DFT results

zinc telluride (ZnTe) was studied in vdW-DF-cx, where its calculated Eg equals 1.2 eV. As measured, it has a band gap of 2.25 eV (zinc blende).

Within HSE06 hybrid DFT, zinc-blende aluminum nitride is found to have a highest vibrational frequency at Γ including longitudinal-transverse optical splitting of 917 cm⁻¹ and a LO phonon frequency at Γ of 917 cm⁻¹. Measurements on it find a zone-centre LO phonon of 902 cm⁻¹ (zincblende).